Computed values

octafluorocyclobutane adsorbed on 4H-SiC(0001), with one H on each top Si atom, coverage 1.02 per nm², intact / r²SCAN+rVV10 / net Bader charge of the adsorbate: -0.03 e / adsorption-induced vacuum level shift: -0.04 eV
Cr(CO)6 adsorbed on α-cristobalite SiO2(101) with 2.4 OSiMe3 and 2.4 OH per nm², coverage 0.61 per nm², intact / r²SCAN+rVV10 (remark: one of several forms of this termination) / net Bader charge of the adsorbate: -0.03 e / adsorption-induced vacuum level shift: 0.07 eV
EtOH adsorbed on Si(111), with one Cl on each top Si atom, coverage 0.87 per nm², intact / r²SCAN+rVV10 / net Bader charge of the adsorbate: 0.00 e / adsorption-induced vacuum level shift: 0.24 eV
SiHCl2 adsorbed on Si-terminated CoSi2(111) / rev-vdW-DF2 / net Bader charge of the adsorbate: -0.13 e / work-function difference between the surface with and without the adsorbate, one adsorbate per 1.12 nm²: 0.44 eV / highest harmonic wavenumber of the adsorbate: 2105 cm⁻¹
CHCO adsorbed on Mo(110) / rev-vdW-DF2 / net Bader charge of the adsorbate: -1.35 e / work-function difference between the surface with and without the adsorbate, one adsorbate per 1.12 nm²: 0.08 eV / highest harmonic wavenumber of the adsorbate: 2955 cm⁻¹
W(CH3)2_ads on tungsten (110) / rev-vdW-DF2 / net Bader charge of the adsorbate: -0.48 e / work-function difference between the surface with and without the adsorbate, one adsorbate per 1.14 nm²: -0.74 eV / highest harmonic wavenumber of the adsorbate: 2950 cm⁻¹
SiCl4 adsorbed on chlorinated α-Al2O3(0001), with 5.1 terminal Cl and 5.1 bridging OH per nm², coverage 0.73 per nm², intact / r²SCAN+rVV10 / net Bader charge of the adsorbate: 0.00 e / adsorption-induced vacuum level shift: -0.01 eV
HfCp2Cl2 adsorbed on Co(0001), with a full layer of H in fcc hollows, coverage 1.19 per nm², intact / r²SCAN+rVV10 / net Bader charge of the adsorbate: -0.02 e / ΔΦ_ads: 0.19 eV / magnitude of the net Hirshfeld spin moment on the adsorbate: 0.00 Bohr magnetons